Simulation summary

Q: What does r2SCAN give for lanthanum dimolybdate (La₂Mo₂O₉) (P1) (remark: signs depend on the cell's orientation)?
A: The piezo constant e21 is 0.50 C/m2, the piezo constant e22 is -0.34 C/m2, the piezo constant e23 is 0.16 C/m2, the piezo constant e24 is 0.37 C/m2, the piezo constant e25 is -0.06 C/m2 and the piezo constant e26 is -0.39 C/m2.

Task: estimate the r2SCAN+U and HSE06 result for O8 Ti1 V3 (Cc).
Answer: highest LO frequency of the IR-active modes 981 1/cm

Task: estimate the r2SCAN+rVV10 result for Ba2 Ga1 In1 S5 (Cmc2₁) (at 300 kelvin).
Answer: median phonon group velocity (heat-carrying modes, κ_max direction) 1.5 km/s and median lifetime of heat-carrying phonons along the direction of highest thermal conductivity 2.5 ps

Q: What does r2SCAN give for Ag4 Cd1 Ge2 S7 (Cc) (remark: signs depend on the cell's orientation)?
A: The linear electro-optic coefficient r42 is 1.74 pm/V, the linear electro-optic coefficient r23 is 1.61 pm/V, the linear electro-optic coefficient r53 is -1.40 pm/V and the linear electro-optic coefficient r31 is -0.59 pm/V.

Q: What does HSE06 with spin–orbit coupling give for hole carriers in Ca1 Nb1 O6 V1 (P-31c)?
A: The Seebeck coefficient at 900 K and a carrier concentration of 1e+18 cm⁻³ is 856 μV K⁻¹, the Seebeck coefficient at 900 K and a carrier concentration of 1e+19 cm⁻³ is 658 μV K⁻¹, the Seebeck coefficient at 900 K and a carrier concentration of 1e+20 cm⁻³ is 459 μV K⁻¹ and the Seebeck coefficient at 900 K and a carrier concentration of 1e+21 cm⁻³ is 263 μV K⁻¹.

Q: What does r2SCAN+rVV10 and r2SCAN give for AgGaSiSe4 (I-4) (remark: signs depend on the cell's orientation)?
A: The piezoelectric charge constant (d14) is 5.8 pC/N, the piezoelectric charge constant (d15) is -1.6 pC/N, the piezoelectric charge constant (d31) is -0.4 pC/N and the piezoelectric charge constant (d36) is 2.5 pC/N.

Task: estimate the r2SCAN+U result for Fe2V(PO4)3 (C2/c) (at 300 K).
Answer: 50% quantile of the κ_L-weighted phonon frequency distribution for a 100 nm grain size 110 1/cm and 90% quantile of the κ_L-weighted phonon frequency distribution for a 100 nm grain size 325 1/cm

Task: estimate the r2SCAN+rVV10 result for S6 Sr3 U1 (R-3c).
Answer: rms vibrational amplitude of strontium along a single axis at T = 0 K 0.046 Å, rms vibrational amplitude of uranium along a single axis at T = 0 K 0.029 Å and rms vibrational amplitude of sulfur along a single axis at T = 0 K 0.057 Å

Q: What does r2SCAN give for B2 Co1 W2 (Immm)?
A: The temperature coefficient of resistance (TCR) at 300 K is 0.42 % per K, the specific electrical resistance at 77 K is 1.8 micro-ohm cm, the electrical resistivity ρ at 300 K of a 8 nm wire oriented along the most favourable of the three axes is 22 micro-ohm cm, the current-weighted MFP at 300 K is 6.3 nm, the Drude relaxation time at 300 K is 14 fs and the κ_e (Wiedemann–Franz, 300 K) is 41 W m⁻¹ K⁻¹.

Q: What does HSE06 give for Al1 Ga3 N4 (P-43m)?
A: The electronic contribution to the dielectric constant is 4.90, the refraction index is 2.21, the linear birefringence is 0.000, the reflectance R (hν < E_g) is 0.143 and the α_el is 12.0 Å³ per formula unit.

Q: What does r2SCAN+rVV10 give for Cd1 Mg2 Se2 Te1 (Cmc2₁)?
A: The first moment of the normalized magnesium partial phonon density of states is 243 1/cm, the first moment of the normalized cadmium partial phonon density of states is 96 1/cm, the first moment of the normalized tellurium partial phonon density of states is 103 1/cm and the first moment of the normalized selenium partial phonon density of states is 136 1/cm.

Q: What does r2SCAN+U give for Ca2 Mo3 O8 (P-1) (at 300 kelvin)?
A: The κ_L ∥ a (within one 100 nm grain) is 4.8 W m⁻¹ K⁻¹, the grain-interior phonon thermal conductivity parallel to b at 100 nm grain size is 6.7 W m⁻¹ K⁻¹ and the single-grain lattice thermal conductivity κ_l (c axis, 100 nm grain) is 4.5 W m⁻¹ K⁻¹.